Simulation summary

crystal & space group & method & remark & formation energy per atom [eV/atom] \\
\hline
orthorhombic N2NiSi4Sr2Zn3 & C222 & PBEsol & - & -0.54 \\
InGa2AsBi2 & I-4m2 & MS-B86bl & - & -0.02 \\
tetragonal BeHgS4Zn2 & I-42m & LDA & - & -0.80 \\
tetragonal In3NSb2 & I-4m2 & HSE06 & - & 0.19 \\
monoclinic Be4KLi2NaSb4 & C2/m & mBEEF & doubtful: it includes the strain energy of another functional's geometry & -0.27 \\
orthorhombic As2Mg3PRbZn & Pmm2 & LDA & - & -0.58 \\
rhombohedral CuMn2MoO6 & R3 & r2SCAN & doubtful & -1.79 \\
BePb3S4 & I-42m & PBEsol & - & -0.41 \\
ScGaAl & P4/nmm & HSE06 & doubtful: it includes the strain energy of another functional's geometry & -0.53 \\
orthorhombic CdSc2 & Cmcm & SOGGA & - & -0.21 \\
tetragonal Li2PRbSe4 & I-42m & vdW-DF-C09 & - & -0.87 \\
tetragonal MgS2Zn & I-42d & LAK & doubtful: it includes the strain energy of another functional's geometry & -1.40 \\
Cu2CdPbS2Se2 & Fmm2 & SCAN & doubtful: it includes the strain energy of another functional's geometry & -0.37 \\
monoclinic Al4N2PSb & Pm & HSE06 & - & -0.66 \\
hexagonal AsCa2Cu2P & P-6m2 & r2SCAN+SOC & - & -0.97 \\
rhombohedral Ba3In4O9 & R32 & SevenNet-l3i5 (machine-learned potential) & - & -1.96 \\
hexagonal BMgRh3 & P6_3/mmc & r2SCAN & - & -0.40 \\
tetragonal PdTi2W & P4/mmm & MACE-MPA-0 (machine-learned potential) & - & -0.37 \\
tetragonal BMgN3Sr2 & P4/mmm & vdW-DF3-opt2 & - & -0.94 \\
tetragonal Au4Zn3Zr & P4/mmm & PET-OMAD-S (machine-learned potential) & - & -0.32 \\
tetragonal Cu2GdO2ScTe2 & P4mm & HSE06 & - & -1.90 \\
Ta2W3Mo4 & P-3m1 & r2SCAN & - & -0.13 \\
hexagonal At3CaNa & P6_3/mmc & PBEsol & - & -1.26 \\
orthorhombic BiO8SbSc2 & Immm & r2SCAN & - & -2.35 \\